{"compound": "tetragonal AlAu4Y5(101) slab", "space_group": "P4/mmm", "system": "7.0 Å thick layer", "method": "PBEsol", "workfunction [eV]": 3.5}
{"compound": "HfRhSi", "space_group": "Pnma", "system": "(001) surface, 11.1 Å film", "method": "MS0", "workfunction [eV]": 3.7}
{"compound": "monoclinic PdNb(100) slab", "space_group": "C2/m", "system": "13.6 Å thick layer", "method": "r²SCAN+SOC", "workfunction [eV]": 4.3}
{"compound": "trigonal Al6OsReU4(10-10) slab", "space_group": "P-3m1", "system": "13.6 Å thick layer", "method": "rVV10", "workfunction [eV]": 3.9}
{"compound": "Ti3Ni2", "space_group": "P4/mmm", "system": "(110) surface, 8.4 Å film", "method": "HSE06", "workfunction [eV]": 4.0}
{"compound": "alpha-UB2C(001) slab", "system": "8.1 Å thick layer", "method": "rVV10+SOC", "workfunction [eV]": 4.6}
{"compound": "rhombohedral Cu2Ni2Ru(11-20) slab", "space_group": "R-3m", "system": "7.7 Å thick layer", "method": "HSE06", "workfunction [eV]": 4.4}
{"compound": "rhombohedral SmCsS2(11-20) slab", "space_group": "R-3m", "system": "6.2 Å thick layer", "method": "PBEsol", "workfunction [eV]": 3.6}